We ran HSE06 on Sn interstitial migration in monoclinic HfO2 [#14] (path: the lowest for long-range travel within one plane, charge +4) (remark: a rival form or path lies close; not checked against measurements) and found that its minimum eigenvalue of ΔP_ij = P_ij(saddle) − ⟨P_ij(ground state)⟩, averaged over orientations, P being the elastic dipole tensor (positive for expansion) is 1.4 eV, its second-largest eigenvalue of the migration dipole tensor P_sad − ⟨P_gs⟩, ground state averaged over its orientations, positive sign for dilation is 11.2 eV and its ΔP_max, largest principal elastic dipole of the transition state after subtracting the orientation-averaged ground-state dipole (positive for dilatation of the crystal) is 20.1 eV.
We ran HSE06 on Ag interstitial migration in hexagonal GaN (path: the lowest for long-range travel within one plane, charge +1) (remark: a rival form or path lies close; not checked against measurements) and found that its minimum eigenvalue of ΔP_ij = P_ij(saddle) − ⟨P_ij(ground state)⟩, averaged over orientations, P being the elastic dipole tensor (positive for expansion) is -3.7 eV, its second-largest eigenvalue of the migration dipole tensor P_sad − ⟨P_gs⟩, ground state averaged over its orientations, positive sign for dilation is 1.2 eV and its ΔP_max, largest principal elastic dipole of the transition state after subtracting the orientation-averaged ground-state dipole (positive for dilatation of the crystal) is 2.8 eV.
We ran r2SCAN on Cr migration by the interstitial mechanism in diamond cubic Si [Fd-3m] (path: the lowest for long-range travel, charge +1) (remark: this method missed its lab check) and found that its minimum eigenvalue of ΔP_ij = P_ij(saddle) − ⟨P_ij(ground state)⟩, averaged over orientations, P being the elastic dipole tensor (positive for expansion) is 0.9 eV, its second-largest eigenvalue of the migration dipole tensor P_sad − ⟨P_gs⟩, ground state averaged over its orientations, positive sign for dilation is 5.1 eV and its ΔP_max, largest principal elastic dipole of the transition state after subtracting the orientation-averaged ground-state dipole (positive for dilatation of the crystal) is 5.1 eV.
When migration of the Al_Mo–V_Mo pair in bcc Mo (path: the lowest for long-range travel) is calculated with RPBE (remark: a rival form or path lies close; the same calculation in PBEsol missed its lab check), the minimum eigenvalue of ΔP_ij = P_ij(saddle) − ⟨P_ij(ground state)⟩, averaged over orientations, P being the elastic dipole tensor (positive for expansion) is -4.1 eV, the second-largest eigenvalue of the migration dipole tensor P_sad − ⟨P_gs⟩, ground state averaged over its orientations, positive sign for dilation is 0.8 eV and the ΔP_max, largest principal elastic dipole of the transition state after subtracting the orientation-averaged ground-state dipole (positive for dilatation of the crystal) is 2.7 eV.
We ran HSE06 on S migration by the vacancy mechanism in beta-Si3N4 [P63/m] (path: the lowest for long-range travel, on N's site, paired with a vacancy of N, charge +2) (remark: a rival form or path lies close; not checked against measurements) and found that its minimum eigenvalue of ΔP_ij = P_ij(saddle) − ⟨P_ij(ground state)⟩, averaged over orientations, P being the elastic dipole tensor (positive for expansion) is -14.0 eV, its second-largest eigenvalue of the migration dipole tensor P_sad − ⟨P_gs⟩, ground state averaged over its orientations, positive sign for dilation is -6.7 eV and its ΔP_max, largest principal elastic dipole of the transition state after subtracting the orientation-averaged ground-state dipole (positive for dilatation of the crystal) is 29.8 eV.
We ran HSE06 on As interstitial migration in diamond-cubic Ge [#227] (path: the lowest for long-range travel, charge 0) (remark: a rival form or path lies close; the same calculation in r2SCAN missed its lab check) and found that its minimum eigenvalue of ΔP_ij = P_ij(saddle) − ⟨P_ij(ground state)⟩, averaged over orientations, P being the elastic dipole tensor (positive for expansion) is -5.4 eV, its second-largest eigenvalue of the migration dipole tensor P_sad − ⟨P_gs⟩, ground state averaged over its orientations, positive sign for dilation is -1.9 eV and its ΔP_max, largest principal elastic dipole of the transition state after subtracting the orientation-averaged ground-state dipole (positive for dilatation of the crystal) is 9.0 eV.
When Cr interstitial migration in ZnGaInO4 [#10] (with its cations ordered, path: the lowest for long-range travel along one line, charge +3) is calculated with PBEsol (remark: depends on the cell's size; a rival form or path lies close; the supercell may bias an open shell's anisotropy; not checked against measurements), the minimum eigenvalue of ΔP_ij = P_ij(saddle) − ⟨P_ij(ground state)⟩, averaged over orientations, P being the elastic dipole tensor (positive for expansion) is -10.5 eV, the second-largest eigenvalue of the migration dipole tensor P_sad − ⟨P_gs⟩, ground state averaged over its orientations, positive sign for dilation is 1.3 eV and the ΔP_max, largest principal elastic dipole of the transition state after subtracting the orientation-averaged ground-state dipole (positive for dilatation of the crystal) is 9.2 eV.
We ran RPBE on Co migration by the vacancy mechanism in Au [Fm-3m] (path: the lowest for long-range travel, on Au's site, paired with a vacancy of Au) (remark: a rival form or path lies close; the same calculation in PBEsol missed its lab check) and found that its minimum eigenvalue of ΔP_ij = P_ij(saddle) − ⟨P_ij(ground state)⟩, averaged over orientations, P being the elastic dipole tensor (positive for expansion) is 1.2 eV, its second-largest eigenvalue of the migration dipole tensor P_sad − ⟨P_gs⟩, ground state averaged over its orientations, positive sign for dilation is 2.0 eV and its ΔP_max, largest principal elastic dipole of the transition state after subtracting the orientation-averaged ground-state dipole (positive for dilatation of the crystal) is 5.3 eV.
When N interstitial migration in cubic BAs [#216] (path: the lowest for long-range travel, charge -1) is calculated with HSE06 (remark: a rival form or path lies close; not checked against measurements), the minimum eigenvalue of ΔP_ij = P_ij(saddle) − ⟨P_ij(ground state)⟩, averaged over orientations, P being the elastic dipole tensor (positive for expansion) is -9.3 eV, the second-largest eigenvalue of the migration dipole tensor P_sad − ⟨P_gs⟩, ground state averaged over its orientations, positive sign for dilation is -0.2 eV and the ΔP_max, largest principal elastic dipole of the transition state after subtracting the orientation-averaged ground-state dipole (positive for dilatation of the crystal) is 12.3 eV.
We ran HSE06 on Au interstitial migration in low quartz (SiO2) (path: the lowest for long-range travel along one line, charge -1) (remark: a rival form or path lies close; not checked against measurements) and found that its minimum eigenvalue of ΔP_ij = P_ij(saddle) − ⟨P_ij(ground state)⟩, averaged over orientations, P being the elastic dipole tensor (positive for expansion) is -4.2 eV, its second-largest eigenvalue of the migration dipole tensor P_sad − ⟨P_gs⟩, ground state averaged over its orientations, positive sign for dilation is -0.9 eV and its ΔP_max, largest principal elastic dipole of the transition state after subtracting the orientation-averaged ground-state dipole (positive for dilatation of the crystal) is 2.6 eV.
When In interstitial migration in rutile SnO2 [#136] (path: the lowest for long-range travel along one line, charge +3) is calculated with HSE06 (remark: a rival form or path lies close; not checked against measurements), the minimum eigenvalue of ΔP_ij = P_ij(saddle) − ⟨P_ij(ground state)⟩, averaged over orientations, P being the elastic dipole tensor (positive for expansion) is -0.8 eV, the second-largest eigenvalue of the migration dipole tensor P_sad − ⟨P_gs⟩, ground state averaged over its orientations, positive sign for dilation is 0.7 eV and the ΔP_max, largest principal elastic dipole of the transition state after subtracting the orientation-averaged ground-state dipole (positive for dilatation of the crystal) is 0.7 eV.
We ran r2SCAN on H interstitial migration in c-BN (path: the lowest for long-range travel, charge +1) (remark: not checked against measurements) and found that its minimum eigenvalue of ΔP_ij = P_ij(saddle) − ⟨P_ij(ground state)⟩, averaged over orientations, P being the elastic dipole tensor (positive for expansion) is -6.8 eV, its second-largest eigenvalue of the migration dipole tensor P_sad − ⟨P_gs⟩, ground state averaged over its orientations, positive sign for dilation is -4.0 eV and its ΔP_max, largest principal elastic dipole of the transition state after subtracting the orientation-averaged ground-state dipole (positive for dilatation of the crystal) is -1.3 eV.
When F migration by the interstitial mechanism in W [Im-3m] (path: the lowest for long-range travel) is calculated with r2SCAN (remark: the same calculation in PBEsol missed its lab check), the minimum eigenvalue of ΔP_ij = P_ij(saddle) − ⟨P_ij(ground state)⟩, averaged over orientations, P being the elastic dipole tensor (positive for expansion) is -7.3 eV, the second-largest eigenvalue of the migration dipole tensor P_sad − ⟨P_gs⟩, ground state averaged over its orientations, positive sign for dilation is 1.9 eV and the ΔP_max, largest principal elastic dipole of the transition state after subtracting the orientation-averaged ground-state dipole (positive for dilatation of the crystal) is 6.2 eV.
When Ca interstitial migration in bixbyite In2O3 [#206] (path: the lowest for long-range travel, charge +2) is calculated with r2SCAN (remark: not checked against measurements), the minimum eigenvalue of ΔP_ij = P_ij(saddle) − ⟨P_ij(ground state)⟩, averaged over orientations, P being the elastic dipole tensor (positive for expansion) is -2.7 eV, the second-largest eigenvalue of the migration dipole tensor P_sad − ⟨P_gs⟩, ground state averaged over its orientations, positive sign for dilation is 6.8 eV and the ΔP_max, largest principal elastic dipole of the transition state after subtracting the orientation-averaged ground-state dipole (positive for dilatation of the crystal) is 15.0 eV.
When Cu interstitial migration in rhombohedral AlLaO3 (path: the lowest for long-range travel, charge +1) is calculated with r2SCAN (remark: rough, as the host's stress is far from linear; a rival form or path lies close; an unconfirmed saddle; not checked against measurements), the minimum eigenvalue of ΔP_ij = P_ij(saddle) − ⟨P_ij(ground state)⟩, averaged over orientations, P being the elastic dipole tensor (positive for expansion) is -1.5 eV, the second-largest eigenvalue of the migration dipole tensor P_sad − ⟨P_gs⟩, ground state averaged over its orientations, positive sign for dilation is 4.3 eV and the ΔP_max, largest principal elastic dipole of the transition state after subtracting the orientation-averaged ground-state dipole (positive for dilatation of the crystal) is 11.6 eV.
We ran HSE06 on Mg interstitial migration in ZB InP (path: the lowest for long-range travel, charge +2) (remark: the same calculation in r2SCAN missed its lab check) and found that its minimum eigenvalue of ΔP_ij = P_ij(saddle) − ⟨P_ij(ground state)⟩, averaged over orientations, P being the elastic dipole tensor (positive for expansion) is -1.4 eV, its second-largest eigenvalue of the migration dipole tensor P_sad − ⟨P_gs⟩, ground state averaged over its orientations, positive sign for dilation is 1.9 eV and its ΔP_max, largest principal elastic dipole of the transition state after subtracting the orientation-averaged ground-state dipole (positive for dilatation of the crystal) is 1.9 eV.